Computed values

Task: estimate the DFT (r2SCAN) result for a thin (11-20)-oriented layer of TlScGeCl$_6$ (slab thickness of about 10 Å, surface indexed in the ordered cell).
Answer: EA 3.59 eV